Relaxed structures from a DFT study of a Si vacancy near the interface of pseudomorphic Ge on Si(001)

They can include metastable forms and reference structures, such as a clean host or a free molecule. Learned potentials proposed many of the starting structures, and made any amorphous part.

A periodic cell (Ge120Si119, charge -1, net moment 1 μB), relaxed in r2SCAN:
239
Lattice="12.174 0 0 0 12.174 0 0 0 33.8162" pbc="T T T"
Ge 7.897 0.595 0.687
Ge 11.553 1.81 0.698
Ge 3.028 3.025 0.696
Ge 6.686 4.244 0.682
Ge 10.341 5.46 0.694
Ge 1.812 6.676 0.691
Ge 5.456 7.884 0.675
Ge 9.114 9.117 0.69
Ge 0.594 10.333 0.696
Ge 4.245 11.548 0.691
Ge 4.855 9.716 2.149
Ge 3.642 1.201 2.162
Ge 7.295 2.422 2.156
Ge 10.95 3.639 2.165
Ge 2.425 4.855 2.162
Ge 6.079 6.071 2.153
Ge 9.73 7.292 2.156
Ge 1.208 8.506 2.159
Ge 8.509 10.945 2.157
Ge 12.164 12.16 2.164
Ge 1.817 0.599 3.625
Ge 5.47 1.817 3.62
Ge 9.12 3.034 3.621
Ge 0.601 4.252 3.626
Ge 4.254 5.468 3.619
Ge 7.904 6.686 3.617
Ge 11.555 7.904 3.621
Ge 3.034 9.119 3.62
Ge 6.682 10.333 3.614
Ge 10.335 11.556 3.622
Ge 9.732 1.211 5.086
Ge 1.213 2.428 5.089
Ge 4.865 3.645 5.086
Ge 8.516 4.864 5.085
Ge 12.168 6.082 5.088
Ge 3.649 7.297 5.085
Ge 7.299 8.515 5.083
Ge 10.95 9.733 5.086
Ge 2.43 10.948 5.087
Ge 6.08 12.164 5.082
Ge 7.905 0.605 6.547
Ge 6.691 4.259 6.549
Ge 10.342 5.476 6.55
Ge 1.822 6.694 6.55
Ge 5.474 7.912 6.55
Ge 9.124 9.128 6.548
Ge 0.603 10.345 6.549
Ge 4.256 11.563 6.55
Ge 11.559 1.824 6.55
Ge 3.04 3.042 6.551
Ge -0.001 0.001 8.015
Ge 3.652 1.218 8.016
Ge 7.302 2.434 8.014
Ge 10.955 3.653 8.015
Ge 2.434 4.871 8.015
Ge 6.086 6.088 8.014
Ge 9.737 7.305 8.014
Ge 1.217 8.523 8.014
Ge 4.87 9.741 8.016
Ge 8.52 10.957 8.014
Ge 1.826 0.614 9.479
Ge 5.478 1.832 9.481
Ge 9.128 3.049 9.479
Ge 0.608 4.266 9.478
Ge 4.261 5.483 9.479
Ge 7.911 6.701 9.479
Ge 11.564 7.918 9.476
Ge 3.044 9.136 9.478
Ge 6.696 10.356 9.481
Ge 10.346 11.571 9.478
Ge 6.093 0.011 10.949
Ge 9.742 1.226 10.944
Ge 1.222 2.443 10.944
Ge 4.874 3.661 10.946
Ge 8.523 4.878 10.945
Ge 0.002 6.095 10.941
Ge 3.657 7.312 10.944
Ge 7.307 8.53 10.944
Ge 10.959 9.747 10.941
Ge 2.441 10.965 10.943
Ge 7.919 0.628 12.414
Ge 11.569 1.84 12.407
Ge 3.048 3.055 12.41
Ge 6.699 4.274 12.412
Ge 10.35 5.492 12.406
Ge 1.829 6.706 12.403
Ge 5.483 7.925 12.409
Ge 9.133 9.145 12.406
Ge 0.612 10.36 12.403
Ge 4.266 11.576 12.409
Ge 0.009 0.015 13.868
Ge 3.664 1.231 13.874
Ge 7.318 2.459 13.884
Ge 10.964 3.67 13.872
Ge 2.439 4.885 13.871
Ge 6.093 6.104 13.878
Ge 9.745 7.322 13.871
Ge 1.224 8.535 13.866
Ge 4.878 9.752 13.876
Ge 8.529 10.973 13.873
Ge 1.834 0.627 15.33
Ge 5.49 1.843 15.339
Ge 9.146 3.077 15.348
Ge 0.614 4.282 15.335
Ge 4.263 5.499 15.335
Ge 7.922 6.719 15.338
Ge 11.575 7.933 15.329
Ge 3.047 9.147 15.331
Ge 6.705 10.367 15.337
Ge 10.357 11.586 15.33
Ge 6.104 0.018 16.81
Ge 9.756 1.24 16.8
Ge 1.226 2.454 16.797
Ge 4.879 3.674 16.799
Ge 8.548 4.914 16.822
Ge 0.01 6.113 16.803
Ge 3.652 7.325 16.805
Ge 7.32 8.546 16.809
Ge 10.974 9.762 16.796
Ge 2.443 10.976 16.797
Si 7.938 0.626 18.214
Si 11.578 1.85 18.21
Si 3.05 3.065 18.203
Si 6.71 4.286 18.2
Si 10.376 5.537 18.243
Si 1.826 6.719 18.221
Si 5.481 7.939 18.203
Si 9.157 9.158 18.211
Si 0.62 10.377 18.21
Si 4.266 11.588 18.206
Si 0.015 0.026 19.576
Si 3.647 1.238 19.564
Si 7.32 2.46 19.554
Si 10.967 3.681 19.566
Si 2.429 4.882 19.57
Si 6.1 6.114 19.553
Si 9.79 7.383 19.622
Si 1.226 8.557 19.579
Si 4.877 9.765 19.566
Si 8.571 10.978 19.577
Si 1.83 0.638 20.949
Si 5.489 1.844 20.901
Si 9.143 3.063 20.924
Si 0.609 4.261 20.948
Si 4.27 5.494 20.909
Si 7.93 6.729 20.915
Si 3.048 9.161 20.938
Si 6.727 10.363 20.9
Si 11.614 8.041 21.033
Si 10.384 11.608 20.973
Si 6.134 0.019 22.241
Si 9.785 1.27 22.315
Si 1.139 2.413 22.346
Si 4.859 3.66 22.265
Si 8.522 4.893 22.262
Si 0.006 6.12 22.28
Si 3.67 7.321 22.271
Si 7.348 8.555 22.277
Si 2.451 10.988 22.318
Si 11.089 9.924 22.48
Si 7.934 0.623 23.612
Si 3.025 3.029 23.61
Si 6.691 4.265 23.613
Si 10.342 5.498 23.622
Si 1.839 6.715 23.628
Si 5.508 7.926 23.621
Si 4.328 11.57 23.587
Si 9.171 9.189 23.651
Si 11.562 1.679 23.801
Si 0.786 10.642 23.974
Si 3.606 1.165 24.94
Si 10.924 3.633 24.933
Si 7.276 2.428 24.966
Si 2.42 4.86 24.971
Si 6.088 6.086 24.974
Si 9.747 7.327 24.977
Si 1.248 8.553 24.996
Si 4.883 9.74 24.976
Si 8.546 11 25.007
Si 1.636 0.281 25.947
Si 10.464 11.673 26.185
Si 5.436 1.79 26.309
Si 9.107 3.041 26.323
Si 0.576 4.211 26.297
Si 4.258 5.447 26.321
Si 7.916 6.697 26.327
Si 11.58 7.921 26.331
Si 6.706 10.349 26.328
Si 3.083 9.069 26.354
Si 1.133 2.223 27.46
Si 9.709 1.18 27.642
Si 10.947 9.806 27.605
Si 2.402 10.926 27.609
Si 4.839 3.607 27.667
Si 8.498 4.859 27.679
Si 12.165 6.055 27.666
Si 3.67 7.251 27.701
Si 7.304 8.52 27.684
Si 6.064 12.158 27.68
Si 2.955 2.928 28.912
Si 7.894 0.596 29.025
Si 11.546 1.784 28.977
Si 6.667 4.235 29.031
Si 10.335 5.46 29.03
Si 1.812 6.659 29.029
Si 5.485 7.889 29.047
Si 9.149 9.139 29.005
Si 0.595 10.323 29.001
Si 4.219 11.547 29.001
Si 2.396 4.782 30.325
Si 3.619 1.191 30.364
Si 7.286 2.414 30.39
Si 10.955 3.616 30.36
Si 6.076 6.058 30.399
Si 9.731 7.3 30.376
Si 1.199 8.5 30.375
Si 4.841 9.725 30.375
Si 8.508 10.943 30.381
Si 12.16 12.15 30.366
Si 1.803 0.585 31.741
Si 5.449 1.807 31.735
Si 9.127 3.019 31.736
Si 0.592 4.229 31.737
Si 4.223 5.424 31.713
Si 7.909 6.678 31.747
Si 11.553 7.895 31.747
Si 3.022 9.108 31.742
Si 6.676 10.333 31.736
Si 10.338 11.548 31.742
Si 9.73 1.199 33.103
Si 1.203 2.411 33.104
Si 4.85 3.629 33.1
Si 8.522 4.848 33.098
Si 12.164 6.063 33.096
Si 3.627 7.264 33.079
Si 7.287 8.505 33.097
Si 10.944 9.723 33.103
Si 2.418 10.936 33.102
Si 6.067 12.158 33.096

A periodic cell (Ge120Si119, charge -1, net moment 1 μB), relaxed in r2SCAN:
239
Lattice="12.174 0 0 0 12.174 0 0 0 33.8162" pbc="T T T"
Ge 7.909 0.608 0.707
Ge 11.564 1.827 0.709
Ge 3.046 3.045 0.706
Ge 6.689 4.266 0.709
Ge 10.341 5.475 0.716
Ge 1.83 6.699 0.716
Ge 5.482 7.907 0.708
Ge 9.123 9.129 0.706
Ge 0.607 10.347 0.709
Ge 4.261 11.566 0.707
Ge 12.172 0 2.172
Ge 3.653 1.219 2.172
Ge 7.301 2.436 2.17
Ge 10.953 3.65 2.177
Ge 2.436 4.869 2.175
Ge 6.086 6.087 2.18
Ge 9.735 7.306 2.175
Ge 1.218 8.525 2.177
Ge 4.87 9.738 2.17
Ge 8.518 10.956 2.172
Ge 1.825 0.61 3.63
Ge 5.478 1.827 3.632
Ge 9.126 3.041 3.633
Ge 0.608 4.261 3.632
Ge 4.259 5.479 3.636
Ge 7.913 6.695 3.636
Ge 11.563 7.914 3.631
Ge 3.045 9.133 3.633
Ge 6.693 10.347 3.631
Ge 10.346 11.564 3.63
Ge 6.086 0 5.092
Ge 9.737 1.215 5.093
Ge 1.216 2.435 5.093
Ge 4.869 3.652 5.095
Ge 8.521 4.868 5.095
Ge 12.173 6.088 5.093
Ge 3.65 7.306 5.095
Ge 7.303 8.522 5.094
Ge 10.955 9.74 5.093
Ge 2.435 10.959 5.093
Ge 7.912 0.607 6.553
Ge 11.564 1.826 6.552
Ge 3.042 3.044 6.553
Ge 6.695 4.261 6.555
Ge 10.348 5.478 6.554
Ge 1.824 6.697 6.554
Ge 5.477 7.914 6.554
Ge 9.129 9.131 6.553
Ge 0.608 10.349 6.552
Ge 4.26 11.567 6.554
Ge -0.001 0 8.015
Ge 3.651 1.219 8.016
Ge 7.304 2.434 8.015
Ge 10.956 3.651 8.015
Ge 2.434 4.87 8.014
Ge 6.086 6.087 8.015
Ge 9.739 7.305 8.014
Ge 1.216 8.524 8.015
Ge 4.868 9.74 8.015
Ge 8.521 10.956 8.016
Ge 1.825 0.61 9.476
Ge 5.478 1.827 9.475
Ge 9.13 3.042 9.475
Ge 0.608 4.261 9.475
Ge 4.259 5.479 9.475
Ge 7.913 6.696 9.475
Ge 11.564 7.914 9.475
Ge 3.042 9.132 9.475
Ge 6.695 10.348 9.475
Ge 10.347 11.565 9.475
Ge 6.086 0.001 10.936
Ge 9.738 1.217 10.938
Ge 1.216 2.435 10.938
Ge 4.869 3.653 10.936
Ge 8.522 4.869 10.936
Ge -0.001 6.087 10.936
Ge 3.651 7.306 10.936
Ge 7.304 8.522 10.936
Ge 10.957 9.74 10.938
Ge 2.434 10.958 10.938
Ge 7.912 0.608 12.398
Ge 11.564 1.826 12.398
Ge 3.043 3.045 12.396
Ge 6.695 4.261 12.395
Ge 10.348 5.477 12.396
Ge 1.824 6.698 12.396
Ge 5.477 7.915 12.395
Ge 9.13 9.13 12.396
Ge 0.609 10.349 12.398
Ge 4.261 11.568 12.398
Ge 0 0.001 13.861
Ge 3.652 1.22 13.859
Ge 7.303 2.435 13.857
Ge 10.956 3.652 13.86
Ge 2.434 4.872 13.857
Ge 6.087 6.088 13.854
Ge 9.74 7.304 13.856
Ge 1.218 8.524 13.86
Ge 4.87 9.74 13.857
Ge 8.521 10.955 13.859
Ge 1.828 0.61 15.318
Ge 5.478 1.83 15.318
Ge 9.127 3.044 15.317
Ge 0.609 4.26 15.316
Ge 4.261 5.481 15.312
Ge 7.912 6.694 15.312
Ge 11.564 7.915 15.316
Ge 3.046 9.132 15.317
Ge 6.696 10.346 15.317
Ge 10.346 11.565 15.318
Ge 6.087 0.001 16.778
Ge 9.738 1.219 16.782
Ge 1.221 2.437 16.783
Ge 4.871 3.66 16.781
Ge 8.518 4.871 16.781
Ge 0 6.088 16.777
Ge 3.656 7.305 16.78
Ge 7.304 8.516 16.781
Ge 10.953 9.739 16.783
Ge 2.436 10.957 16.782
Si 7.909 0.612 18.186
Si 11.566 1.828 18.183
Si 3.05 3.045 18.188
Si 6.694 4.268 18.192
Si 10.345 5.485 18.18
Si 1.829 6.691 18.179
Si 5.481 7.908 18.191
Si 9.124 9.131 18.189
Si 0.608 10.348 18.183
Si 4.265 11.564 18.185
Si 0 0.001 19.539
Si 3.66 1.216 19.542
Si 7.304 2.439 19.544
Si 10.955 3.661 19.532
Si 2.433 4.869 19.544
Si 9.742 7.308 19.545
Si 1.219 8.515 19.532
Si 4.871 9.736 19.543
Si 8.515 10.96 19.543
Si 6.087 6.088 19.563
Si 1.833 0.609 20.896
Si 5.485 1.821 20.915
Si 9.135 3.047 20.894
Si 0.604 4.256 20.9
Si 4.253 5.47 20.921
Si 7.921 6.706 20.921
Si 11.571 7.922 20.902
Si 3.04 9.128 20.893
Si 6.69 10.355 20.915
Si 10.342 11.567 20.897
Si 6.088 0.001 22.297
Si 9.773 1.235 22.255
Si 1.16 2.412 22.26
Si 4.842 3.63 22.284
Si 8.523 4.864 22.267
Si 0 6.088 22.258
Si 3.651 7.312 22.267
Si 7.332 8.547 22.285
Si 11.017 9.768 22.264
Si 2.403 10.94 22.253
Si 7.957 0.607 23.622
Si 2.981 3.013 23.623
Si 6.684 4.247 23.622
Si 10.362 5.441 23.627
Si 1.811 6.735 23.627
Si 5.49 7.928 23.622
Si 9.194 9.164 23.625
Si 4.219 11.569 23.621
Si 11.617 1.611 23.663
Si 0.564 10.571 23.666
Si 10.957 3.539 24.922
Si 1.216 8.637 24.922
Si 3.376 1.126 25.001
Si 7.236 2.398 24.98
Si 2.398 4.87 24.967
Si 6.086 6.088 24.974
Si 9.774 7.306 24.968
Si 4.936 9.777 24.981
Si 8.795 11.049 25.003
Si 1.357 0.438 26.325
Si 5.331 1.772 26.302
Si 9.108 3.018 26.318
Si 0.566 4.229 26.319
Si 4.241 5.472 26.318
Si 7.93 6.703 26.318
Si 11.605 7.946 26.319
Si 3.064 9.156 26.318
Si 6.839 10.402 26.303
Si 10.804 11.732 26.339
Si 6.084 0 27.667
Si 9.782 1.218 27.69
Si 1.157 2.388 27.676
Si 4.839 3.632 27.669
Si 8.523 4.862 27.669
Si 12.172 6.088 27.664
Si 3.648 7.312 27.67
Si 7.331 8.542 27.67
Si 11.009 9.781 27.682
Si 2.383 10.956 27.684
Si 7.921 0.61 29.021
Si 3.014 3.013 29.02
Si 6.685 4.251 29.019
Si 10.346 5.488 29.035
Si 1.824 6.686 29.035
Si 5.485 7.923 29.02
Si 9.154 9.158 29.025
Si 4.245 11.565 29.018
Si 11.543 1.865 29.1
Si 0.626 10.309 29.1
Si 12.172 0 30.411
Si 3.651 1.21 30.394
Si 7.311 2.437 30.389
Si 10.946 3.687 30.438
Si 2.425 4.853 30.387
Si 6.085 6.087 30.38
Si 9.744 7.319 30.39
Si 1.225 8.488 30.438
Si 4.858 9.738 30.387
Si 8.518 10.964 30.395
Si 4.258 5.472 31.745
Si 7.912 6.701 31.747
Si 1.827 0.606 31.767
Si 5.481 1.825 31.752
Si 9.118 3.055 31.775
Si 0.612 4.272 31.779
Si 11.559 7.902 31.779
Si 3.053 9.119 31.775
Si 6.687 10.349 31.751
Si 10.342 11.568 31.767
Si 6.085 0 33.113
Si 9.734 1.222 33.122
Si 1.219 2.434 33.123
Si 4.87 3.652 33.11
Si 8.512 4.881 33.123
Si 12.172 6.087 33.14
Si 3.659 7.292 33.122
Si 7.299 8.522 33.11
Si 10.951 9.739 33.123
Si 2.436 10.952 33.122

A periodic cell (Ge120Si119, charge -1, net moment 1 μB), relaxed in r2SCAN:
239
Lattice="12.174 0 0 0 12.174 0 0 0 33.8162" pbc="T T T"
Ge 7.914 0.603 0.702
Ge 11.567 1.821 0.703
Ge 3.045 3.037 0.701
Ge 6.697 4.255 0.701
Ge 10.349 5.472 0.703
Ge 1.827 6.689 0.702
Ge 5.478 7.906 0.701
Ge 9.131 9.125 0.703
Ge 0.609 10.342 0.703
Ge 4.262 11.56 0.702
Ge 3.653 1.212 2.168
Ge 7.305 2.43 2.168
Ge 10.958 3.647 2.169
Ge 2.436 4.863 2.168
Ge 6.088 6.081 2.167
Ge 9.74 7.299 2.168
Ge 1.218 8.516 2.168
Ge 4.87 9.733 2.167
Ge 8.522 10.951 2.169
Ge 0 12.168 2.169
Ge 1.827 0.604 3.628
Ge 5.479 1.822 3.627
Ge 9.131 3.039 3.628
Ge 0.61 4.256 3.628
Ge 4.261 5.473 3.627
Ge 7.913 6.691 3.627
Ge 11.565 7.908 3.627
Ge 3.044 9.126 3.627
Ge 6.695 10.343 3.627
Ge 10.348 11.56 3.628
Ge 9.739 1.213 5.09
Ge 1.218 2.43 5.091
Ge 4.87 3.648 5.09
Ge 8.522 4.865 5.09
Ge 0 6.082 5.09
Ge 3.652 7.3 5.09
Ge 7.304 8.517 5.09
Ge 10.957 9.734 5.09
Ge 2.435 10.952 5.09
Ge 6.087 12.169 5.09
Ge 7.913 0.605 6.551
Ge 11.565 1.822 6.552
Ge 3.043 3.04 6.552
Ge 6.696 4.257 6.551
Ge 10.348 5.474 6.551
Ge 1.826 6.692 6.551
Ge 5.478 7.909 6.551
Ge 9.13 9.126 6.551
Ge 0.608 10.344 6.552
Ge 4.261 11.562 6.551
Ge 3.652 1.214 8.014
Ge 7.304 2.431 8.014
Ge 10.956 3.648 8.014
Ge 2.434 4.866 8.014
Ge 6.086 6.083 8.014
Ge 9.738 7.3 8.014
Ge 1.217 8.518 8.014
Ge 4.869 9.736 8.014
Ge 8.521 10.953 8.014
Ge 0 12.17 8.014
Ge 1.826 0.606 9.476
Ge 5.478 1.824 9.476
Ge 9.13 3.041 9.476
Ge 0.608 4.258 9.476
Ge 4.26 5.476 9.476
Ge 7.912 6.692 9.476
Ge 11.564 7.91 9.475
Ge 3.043 9.128 9.475
Ge 6.695 10.345 9.476
Ge 10.347 11.563 9.476
Ge 9.738 1.215 10.939
Ge 1.217 2.432 10.938
Ge 4.869 3.65 10.939
Ge 8.52 4.867 10.939
Ge 12.172 6.084 10.939
Ge 3.651 7.302 10.938
Ge 7.303 8.518 10.938
Ge 10.955 9.736 10.938
Ge 2.434 10.954 10.938
Ge 6.087 12.172 10.938
Ge 7.912 0.607 12.401
Ge 11.565 1.825 12.399
Ge 3.043 3.042 12.4
Ge 6.694 4.259 12.401
Ge 10.345 5.477 12.401
Ge 1.824 6.694 12.399
Ge 5.477 7.91 12.401
Ge 9.128 9.129 12.399
Ge 0.607 10.346 12.398
Ge 4.261 11.563 12.399
Ge 3.652 1.215 13.862
Ge 7.303 2.434 13.865
Ge 10.956 3.651 13.862
Ge 2.433 4.869 13.862
Ge 6.084 6.085 13.865
Ge 9.735 7.304 13.863
Ge 1.215 8.52 13.861
Ge 4.869 9.737 13.863
Ge 8.52 10.954 13.863
Ge -0.001 12.172 13.861
Ge 1.826 0.606 15.32
Ge 5.478 1.822 15.324
Ge 9.13 3.045 15.323
Ge 0.607 4.261 15.322
Ge 4.257 5.476 15.323
Ge 7.909 6.698 15.325
Ge 11.562 7.914 15.32
Ge 3.041 9.13 15.32
Ge 6.694 10.346 15.324
Ge 10.347 11.564 15.32
Ge 9.737 1.216 16.784
Ge 1.215 2.432 16.784
Ge 4.864 3.646 16.788
Ge 8.525 4.875 16.79
Ge -0.001 6.089 16.785
Ge 3.649 7.305 16.786
Ge 7.299 8.524 16.796
Ge 10.956 9.74 16.787
Ge 2.43 10.954 16.787
Ge 6.086 12.17 16.793
Si 7.918 0.601 18.195
Si 11.564 1.822 18.189
Si 3.038 3.031 18.197
Si 6.694 4.26 18.186
Si 10.35 5.492 18.199
Si 1.822 6.702 18.192
Si 5.465 7.921 18.2
Si 9.131 9.132 18.197
Si 0.606 10.348 18.196
Si 4.255 11.56 18.197
Si 7.299 2.431 19.54
Si 10.955 3.653 19.538
Si 2.433 4.869 19.538
Si 6.089 6.089 19.541
Si 12.168 0 19.552
Si 3.63 1.199 19.562
Si 9.761 7.325 19.567
Si 1.216 8.524 19.557
Si 4.843 9.741 19.57
Si 8.535 10.954 19.562
Si 1.812 0.562 20.943
Si 5.469 1.817 20.899
Si 9.128 3.038 20.897
Si 0.606 4.263 20.899
Si 4.26 5.482 20.898
Si 7.92 6.703 20.9
Si 6.692 10.346 20.902
Si 10.372 11.533 20.938
Si 11.573 7.977 20.954
Si 3 9.174 20.953
Si 1.203 2.426 22.25
Si 0.003 6.1 22.248
Si 3.653 7.315 22.25
Si 9.74 1.21 22.251
Si 4.863 3.649 22.253
Si 8.525 4.869 22.252
Si 7.334 8.532 22.263
Si 6.056 12.161 22.263
Si 11.129 9.821 22.382
Si 2.246 10.911 22.386
Si 7.905 0.594 23.604
Si 11.574 1.774 23.621
Si 3.036 3.029 23.607
Si 6.696 4.256 23.607
Si 10.357 5.472 23.609
Si 1.828 6.704 23.609
Si 5.489 7.917 23.606
Si 9.199 9.153 23.587
Si 4.191 11.54 23.589
Si 0.054 12.002 24.792
Si 1.219 8.536 24.937
Si 3.643 1.197 24.963
Si 7.304 2.424 24.962
Si 10.962 3.628 24.953
Si 2.434 4.864 24.959
Si 6.09 6.086 24.962
Si 9.746 7.311 24.955
Si 4.866 9.743 24.959
Si 8.536 10.947 24.963
Si 1.777 0.565 26.254
Si 5.472 1.817 26.315
Si 9.136 3.031 26.316
Si 0.608 4.249 26.315
Si 4.26 5.475 26.317
Si 7.921 6.693 26.315
Si 11.58 7.921 26.298
Si 3.032 9.129 26.302
Si 6.7 10.344 26.312
Si 10.409 11.557 26.254
Si 9.761 1.189 27.648
Si 1.215 2.4 27.647
Si 4.869 3.645 27.675
Si 8.526 4.861 27.673
Si 0.002 6.085 27.666
Si 3.65 7.305 27.671
Si 7.306 8.518 27.675
Si 10.96 9.742 27.657
Si 2.429 10.958 27.659
Si 6.09 12.167 27.675
Si 7.928 0.599 29.021
Si 11.568 1.815 29.023
Si 3.035 3.027 29.02
Si 6.698 4.254 29.033
Si 10.352 5.473 29.032
Si 1.826 6.69 29.031
Si 5.479 7.907 29.034
Si 9.138 9.129 29.026
Si 0.611 10.341 29.026
Si 4.256 11.559 29.026
Si 3.653 1.21 30.391
Si 7.312 2.424 30.387
Si 10.96 3.641 30.389
Si 2.433 4.857 30.386
Si 6.089 6.08 30.395
Si 9.741 7.301 30.39
Si 1.217 8.517 30.392
Si 4.868 9.735 30.392
Si 8.525 10.95 30.392
Si 0.002 12.166 30.39
Si 1.827 0.602 31.755
Si 5.482 1.819 31.751
Si 9.134 3.036 31.754
Si 0.609 4.253 31.754
Si 4.259 5.469 31.752
Si 7.916 6.691 31.756
Si 11.566 7.907 31.756
Si 3.044 9.124 31.756
Si 6.697 10.343 31.753
Si 10.35 11.559 31.755
Si 9.741 1.211 33.113
Si 1.219 2.428 33.113
Si 4.872 3.645 33.11
Si 8.524 4.863 33.112
Si 0.001 6.08 33.112
Si 3.652 7.296 33.111
Si 7.305 8.517 33.112
Si 10.957 9.733 33.114
Si 2.436 10.95 33.114
Si 6.088 12.168 33.112
